DFT results

Crystal & Case & Theory & Remark & Result \\
\hline
Al substituting for Si at the coincidence interface of Si-terminated NiSi2(111) with Si-terminated 3C-SiC(111) & one solute atom per 1.13 nm², matched at 9:13 surface cells, rotated by 13.9°, SiC strained by 2.9% and 2.9% & r2SCAN & not checked against measurements; an idealized interface, with no sites tried inside the SiC & segregation energy from a substitutional site in bulk NiSi2 (negative if bound) (most stable site) 0.21 eV \\
Cu substituting for Si at the Σ3 (111)[1-10] symmetric tilt grain boundary in fluorite NiSi2 & one solute atom per 0.88 nm² & r2SCAN & not checked against measurements & segregation energy from a substitutional site in bulk NiSi2 (negative if bound) (most stable site) 1.57 eV \\
Cu substituting for Si at the coincidence interface of Si-terminated NiSi2(111) with Ti-terminated TiN(111) & one solute atom per 0.88 nm², matched at 7:12 surface cells, rotated by 10.9°, TiN strained by -2.8% and -2.8% & PBEsol & not checked against measurements; an idealized interface, with no sites tried inside the TiN & segregation energy from a substitutional site in bulk NiSi2 (negative if bound) (most stable site) 0.38 eV \\
As substituting for Si at the coincidence interface of Si-terminated NiSi2(111) with O-terminated α-quartz SiO2(0001) & substituting on the most compressed Si site, one solute atom per 0.88 nm², matched at 7:4 surface cells, rotated by 19.1°, SiO2 strained by 2.4% and 2.4% & r2SCAN & not checked against measurements; an idealized interface, with no sites tried inside the SiO2; the partner has distorted & segregation energy from a substitutional site in bulk NiSi2 (negative if bound) 2.17 eV \\